Formula & System & Functional & Remark & Result \\
\hline
ZrCl4 adsorbed on α-cristobalite SiO2(101) with 4.9 Cl per nm² & non-dissociative adsorption, θ = 0.61 nm⁻² & HSE06-D3//r²SCAN+rVV10 & not checked against measurements & adsorption energy (negative if bound) -0.52 eV \\
a free-standing (001) film of 6 cation layers cut from monoclinic (P21/c) ZrO2 & 2×1 cell, bare, doped with 2 Sm for Zr and 1 O vacancy per 54 Å² cell, dopants in the middle layers & LDA on r²SCAN+rVV10 geometries & not checked against measurements; the doped film is only metastable; includes a rearrangement of a face & Sm doping energy relative to bixbyite Sm2O3 as reactant and monoclinic ZrO2 as product 0.230 eV per Sm; magnitude of the change in the vacuum-level step ΔE_vac due to doping 0.52 eV \\